Calculated properties

| formula | space group | theory | direction-averaged hole mass m_h (harmonic mean) [m0] |
|---|---|---|---|
| As2 Cd1 P2 Sn1 Sr4 | Pm, no. 6 | DFT (PBEsol) | 0.248 |